Computed values

| crystal | space group | case | theory | strain-induced change in total energy [meV/atom] | mean in-plane stress σ∥ (positive = tensile) [GPa] |
|---|---|---|---|---|---|
| In2GaAl3P6 | P-4m2 | (110) plane strained biaxially by -2% | PET-OMat-S (machine-learned potential) | 6.413 | -2.338 |